formula, space group, theory, result, measured
laitakarite (Bi₄Se₃), R3̄m, r2SCAN+rVV10, shear modulus G 20.3 GPa; E 51.8 GPa; Poisson's ratio (μ) 0.27; theoretical density 8.30 g/cm^3; incompressibility K 35.6 GPa; universal anisotropy index (5G_V/GR + KV/KR − 6) 2.1, -
Rb2ZrTe3, P21/c, r2SCAN+rVV10, elastic stiffness C11 30.2 GPa; elastic stiffness C12 14.4 GPa; elastic stiffness C13 15.7 GPa; elastic stiffness C22 24.1 GPa; elastic stiffness C23 10.3 GPa; elastic stiffness C33 31.2 GPa, -
HgMn(SeO₄)₂, C2/m, r2SCAN+U, energy separation to the next valence band of the same spin 0.28 eV, -
Sc4Pt2CuZn, R-3m, DFT-r2SCAN, average interband ε₂ between 800 and 2500 nm 31, -
La₃Co₂In₃, C2/m, DFT-r2SCAN, shear modulus G 20.8 GPa; E 55.8 GPa; Poisson's ratio (μ) 0.34; theoretical density 7.49 g/cm^3; incompressibility K 53.8 GPa; universal anisotropy index (5G_V/GR + KV/KR − 6) 15, -
Ag₂AsPS₄, P1, r2SCAN + SOC, spin splitting ΔEVB 33 meV; spin splitting of the conduction band 50 meV, -
Ba₂OF₂, Ibam, DFT-r2SCAN, electron effective mass m* 0.59 m₀, -
alpha-Bi2O3, P21/c, DFT-HSE06, theoretical band-gap energy 3.37 eV, "band gap 2.85 eV (α, monoclinic)"
GdNi₂, Fd3̄m, DFT-r2SCAN, imaginary part of the dielectric constant due to interband transitions at 3 eV 17; imaginary part of the dielectric constant due to interband transitions at 5 eV 7.4, -
Fe₃Ni₂Ir₄, C2/m, DFT-r2SCAN, unscreened plasma frequency 3.43 eV; rms Fermi velocity ⟨v_F²⟩^(1/2) 2.64 ×10⁵ m/s; ρ0λ product 12.2 ×10⁻¹⁶ Ω m²; smallest principal plasma frequency 2.01 eV; maximum plasma frequency 5.02 eV; ρ × λ (best axis) 6.09 ×10⁻¹⁶ Ω m², -
Na3TmY2S6, C2/m, DFT-r2SCAN, formation energy per atom -2.15 eV/atom, -
MgAl₂S₄, I4̄, DFT-r2SCAN, elastic stiffness C11 64.4 GPa; elastic stiffness C12 29.1 GPa; elastic stiffness C13 38.1 GPa; elastic stiffness C33 61.8 GPa; elastic stiffness C44 37.3 GPa; elastic stiffness C66 31.3 GPa, -
TiPd₅Cu₄, P4/mmm, DFT-r2SCAN, average net Bader charge per Ti atom 1.55 e; average net Bader charge per Pd atom -0.47 e; average net Bader charge per Cu atom 0.20 e, -
NiSe₅, Cmmm, r2SCAN+rVV10, nearest-neighbour bond length d(Ni–Se) 2.42 Å; Se–Se nearest-neighbor distance 2.62 Å, -
CeMnSbO, P4/nmm, DFT-r2SCAN, theoretical density 6.56 g/cm^3, -
Ba₂Sc₂Bi₂S, I4/mmm, r2SCAN+rVV10, sulfur electric field gradient (Vzz) 1.01 ×10²¹ V/m²; asymmetry parameter η of the S EFG tensor 0.00; S quadrupolar coupling magnitude 1.70 MHz; highest zero-field quadrupole resonance frequency of the S nuclei 0.849 MHz, -